Within DFT (PBE), MnRhSi (P$\bar{6}$2m, no. 189) is found to have a volumetric mass density of 7.43 g/cm^3, a signed distance to the hull of all other phases (positive above) of 38 meV per atom, an energy of cohesion of 5.28 eV/atom and a density of states at the Fermi level of 0.57 per eV per atom.